Computed values

orthorhombic RhSn4 (Ccce, No. 68), (110)-oriented surface, 11.1 Å film by PET-OMAD-S (machine-learned potential) => surface energy σ 0.79 J/m^2